Simulation summary

## CaRh6Bi4 (P-6m2)
DFT (r2SCAN) results
ε2 at 3 eV excluding the intraband (Drude) term: 12
ε2 at 5 eV excluding the intraband (Drude) term: 7.5

## SrRhSn4 (Cmcm)
DFT (r2SCAN) results
ε2 at 0.5 eV excluding the intraband (Drude) term: 98
ε2 at 0.75 eV excluding the intraband (Drude) term: 65
ε2 at 1 eV excluding the intraband (Drude) term: 41
ε2 at 1.25 eV excluding the intraband (Drude) term: 32
ε2 at 1.5 eV excluding the intraband (Drude) term: 29
ε2 at 2 eV excluding the intraband (Drude) term: 20

## Ca2NiPtZn (Imm2)
DFT (r2SCAN) results
ε2 at 0.5 eV excluding the intraband (Drude) term: 34
ε2 at 0.75 eV excluding the intraband (Drude) term: 30
ε2 at 1 eV excluding the intraband (Drude) term: 18
ε2 at 1.25 eV excluding the intraband (Drude) term: 19
ε2 at 1.5 eV excluding the intraband (Drude) term: 17
ε2 at 2 eV excluding the intraband (Drude) term: 12

## Hf2AlSn3 (Amm2)
DFT (r2SCAN) results
ε2 at 0.5 eV excluding the intraband (Drude) term: 41
ε2 at 0.75 eV excluding the intraband (Drude) term: 36
ε2 at 1 eV excluding the intraband (Drude) term: 28
ε2 at 1.25 eV excluding the intraband (Drude) term: 28
ε2 at 1.5 eV excluding the intraband (Drude) term: 26
ε2 at 2 eV excluding the intraband (Drude) term: 25

## Sr2MgIn7 (P-4m2)
DFT (r2SCAN) results
ε2 at 0.5 eV excluding the intraband (Drude) term: 28
ε2 at 0.75 eV excluding the intraband (Drude) term: 20
ε2 at 1 eV excluding the intraband (Drude) term: 21
ε2 at 1.25 eV excluding the intraband (Drude) term: 26
ε2 at 1.5 eV excluding the intraband (Drude) term: 30
ε2 at 2 eV excluding the intraband (Drude) term: 28

## SrAcPd2 (Amm2)
DFT (r2SCAN) results
ε2 at 0.5 eV excluding the intraband (Drude) term: 44
ε2 at 0.75 eV excluding the intraband (Drude) term: 19
ε2 at 1 eV excluding the intraband (Drude) term: 14
ε2 at 1.25 eV excluding the intraband (Drude) term: 18
ε2 at 1.5 eV excluding the intraband (Drude) term: 16
ε2 at 2 eV excluding the intraband (Drude) term: 11

## TiNb2S6 (C2/m)
r²SCAN+rVV10 results
ε2 at 0.5 eV excluding the intraband (Drude) term: 6.5
ε2 at 0.75 eV excluding the intraband (Drude) term: 5.9
ε2 at 1 eV excluding the intraband (Drude) term: 8.9
ε2 at 1.25 eV excluding the intraband (Drude) term: 10
ε2 at 1.5 eV excluding the intraband (Drude) term: 12
ε2 at 2 eV excluding the intraband (Drude) term: 9.1

## BaSrCuSi3 (Fmmm)
DFT (r2SCAN) results
ε2 at 3 eV excluding the intraband (Drude) term: 13
ε2 at 5 eV excluding the intraband (Drude) term: 7.5

## Y2PtAu3Al4 (P-4m2)
DFT (r2SCAN) results
ε2 at 3 eV excluding the intraband (Drude) term: 8.3
ε2 at 5 eV excluding the intraband (Drude) term: 7.3

## Pd (I4/mmm)
DFT (r2SCAN) results
ε2 at 0.5 eV excluding the intraband (Drude) term: 40
ε2 at 0.75 eV excluding the intraband (Drude) term: 35
ε2 at 1 eV excluding the intraband (Drude) term: 31
ε2 at 1.25 eV excluding the intraband (Drude) term: 27
ε2 at 1.5 eV excluding the intraband (Drude) term: 22
ε2 at 2 eV excluding the intraband (Drude) term: 13

## AuSb2P (Cm)
DFT (r2SCAN) results
ε2 at 0.5 eV excluding the intraband (Drude) term: 33
ε2 at 0.75 eV excluding the intraband (Drude) term: 52
ε2 at 1 eV excluding the intraband (Drude) term: 52
ε2 at 1.25 eV excluding the intraband (Drude) term: 40
ε2 at 1.5 eV excluding the intraband (Drude) term: 30
ε2 at 2 eV excluding the intraband (Drude) term: 24

## La2Rh3ZnGe4 (P-4m2)
DFT (r2SCAN) results
ε2 at 3 eV excluding the intraband (Drude) term: 9.0
ε2 at 5 eV excluding the intraband (Drude) term: 7.8

## CaSc3Au4 (R-3m)
DFT (r2SCAN) results
ε2 at 0.5 eV excluding the intraband (Drude) term: 129
ε2 at 0.75 eV excluding the intraband (Drude) term: 39
ε2 at 1 eV excluding the intraband (Drude) term: 17
ε2 at 1.25 eV excluding the intraband (Drude) term: 9.4
ε2 at 1.5 eV excluding the intraband (Drude) term: 7.2
ε2 at 2 eV excluding the intraband (Drude) term: 6.4

## Sr2Ir4GeAs3 (P-4m2)
DFT (r2SCAN) results
ε2 at 3 eV excluding the intraband (Drude) term: 9.3
ε2 at 5 eV excluding the intraband (Drude) term: 6.5

## Y2NiCu (Amm2)
DFT (r2SCAN) results
ε2 at 0.5 eV excluding the intraband (Drude) term: 52
ε2 at 0.75 eV excluding the intraband (Drude) term: 56
ε2 at 1 eV excluding the intraband (Drude) term: 36
ε2 at 1.25 eV excluding the intraband (Drude) term: 29
ε2 at 1.5 eV excluding the intraband (Drude) term: 22
ε2 at 2 eV excluding the intraband (Drude) term: 16

## Na2AgPbF6 (R3)
DFT (r2SCAN) results
ε2 at 3 eV excluding the intraband (Drude) term: 0.03
ε2 at 5 eV excluding the intraband (Drude) term: 1.9

## FePd2Ag (R3m)
DFT (r2SCAN) results
ε2 at 0.5 eV excluding the intraband (Drude) term: 56
ε2 at 0.75 eV excluding the intraband (Drude) term: 29
ε2 at 1 eV excluding the intraband (Drude) term: 21
ε2 at 1.25 eV excluding the intraband (Drude) term: 18
ε2 at 1.5 eV excluding the intraband (Drude) term: 19
ε2 at 2 eV excluding the intraband (Drude) term: 16

## LuCu3Al2 (Cmmm)
DFT (r2SCAN) results
ε2 at 3 eV excluding the intraband (Drude) term: 14
ε2 at 5 eV excluding the intraband (Drude) term: 7.5

## Au2AgGe (P4/mmm)
DFT (r2SCAN) results
ε2 at 3 eV excluding the intraband (Drude) term: 13
ε2 at 5 eV excluding the intraband (Drude) term: 5.9

## Ca2Pd4ZnSi3 (P-4m2)
DFT (r2SCAN) results
ε2 at 3 eV excluding the intraband (Drude) term: 5.0
ε2 at 5 eV excluding the intraband (Drude) term: 5.3

## BaPt2Au4 (I4/mmm)
DFT (r2SCAN) results
ε2 at 0.5 eV excluding the intraband (Drude) term: 24
ε2 at 0.75 eV excluding the intraband (Drude) term: 34
ε2 at 1 eV excluding the intraband (Drude) term: 36
ε2 at 1.25 eV excluding the intraband (Drude) term: 31
ε2 at 1.5 eV excluding the intraband (Drude) term: 25
ε2 at 2 eV excluding the intraband (Drude) term: 17

## CaMo6Te8 (R-3)
r²SCAN+rVV10 results
ε2 at 0.5 eV excluding the intraband (Drude) term: 13
ε2 at 0.75 eV excluding the intraband (Drude) term: 12
ε2 at 1 eV excluding the intraband (Drude) term: 7.6
ε2 at 1.25 eV excluding the intraband (Drude) term: 5.2
ε2 at 1.5 eV excluding the intraband (Drude) term: 6.5
ε2 at 2 eV excluding the intraband (Drude) term: 12

## NbRhAl (P63/mmc)
DFT (r2SCAN) results
ε2 at 0.5 eV excluding the intraband (Drude) term: 31
ε2 at 0.75 eV excluding the intraband (Drude) term: 30
ε2 at 1 eV excluding the intraband (Drude) term: 44
ε2 at 1.25 eV excluding the intraband (Drude) term: 52
ε2 at 1.5 eV excluding the intraband (Drude) term: 46
ε2 at 2 eV excluding the intraband (Drude) term: 31

## MgGa4Al (P-6m2)
DFT (r2SCAN) results
ε2 at 3 eV excluding the intraband (Drude) term: 15
ε2 at 5 eV excluding the intraband (Drude) term: 2.6